According to r²SCAN, YbPt3Ga2 in P6/mmm has a (ρλ)_max (worst transport axis) of 38.9 ×10⁻¹⁶ Ω m².